Calculations on the (010) surface of Bi3AsTe3 [P21/m] (6.5 Å film) with DFT (PBEsol) yield a work function φ of 4.01 eV.
With HSE06 hybrid DFT, we obtain for the (11-20) F6PdSr surface [R-3m] (d_slab = 10.9 Å) a specific surface energy of 0.17 J/m².